Simulation summary

DFT-LDA gives ordered Sc0.5In0.5WN3 (#6) (-3% equibiaxial strain in (100)) a V/N of 13.4 Å³/atom. HSE06 hybrid DFT predicts that ZrNbCSi (#164) has a V/N of 14.8 Å³/atom. MACE-MPA-0 (machine-learned potential) gives YMoO4 (#15) a V/N of 12.7 Å³/atom. r2SCAN meta-GGA predicts that Sc3In2GaN6 (#10) has a V/N of 11.6 Å³/atom. HSE06 hybrid DFT gives Ti2Al (#194) a V/N of 16.3 Å³/atom. DFT (PBEsol) predicts that ordered Mg0.5Zn0.5Se0.75Te0.25 (#8) has a V/N of 25.7 Å³/atom. rMS-RPBEl predicts that zinc silicon nitride (ZnSiN2) (#166) has a V/N of 8.7 Å³/atom. HSE06 hybrid DFT gives BaCuBSe3 (C2/m) a V/N of 25.5 Å³/atom.